SnCdPb₃Te₅ (Cm); r2SCAN+SOC (remark: doubtful: it includes the strain energy of another functional's geometry); heat of formation: -0.38 eV/atom
RuLa (P6₃/mmc); DFT-HSE06 (remark: doubtful: it includes the strain energy of another functional's geometry); heat of formation: -0.28 eV/atom